DFT results

| Formula | Space group | Functional | Density [g/cm³] | Energy above competing phases [meV/atom] | Cohesive energy [eV/atom] | observed |
|---|---|---|---|---|---|---|
| Ca₂YF₇ | Immm | r²SCAN | 4.04 | 84 | 5.70 | - |
| BaAgSb | P-6m2 | r²SCAN | 6.36 | 10 | 3.41 | - |
| Ba₃PdSe₅ | P2₁/m | r²SCAN+rVV10 | 5.45 | 79 | 4.36 | - |
| α-FeO(OH) | - | r²SCAN | 4.26 | 2 | 4.62 | density 4.28 g/cm³ (goethite, natural mineral, given as specific gravity) |